DFT results

Task: estimate the r2SCAN+rVV10 result for CaIr₂B₂ (111) in Fddd.
Answer: surface energy 1.8 J/m2